DFT results

PbBiAl2O5F (space group P42/m) by r2SCAN meta-GGA -> computed least direct gap 2.98 eV
Ba3Ag2O5 (space group Pbca) by HSE06 hybrid DFT -> computed least direct gap 1.68 eV
NaCaSb (space group Pnma) by r2SCAN+rVV10 -> shear modulus 24 GPa, Young's modulus 58 GPa
2H-WS2 (0001) surface (space group P63/mmc) by the study of adsorption in HSE06+D4 (starting from r2SCAN+rVV10's structures) -> adsorption energy of CO by HSE06+D4 -0.13 eV